Simulation summary

## Fe3 Rh5 Sn5 Ti5 in I-4m2, #119
DFT (LDA) results
total magnetic moment per atom: 0.00 μB per atom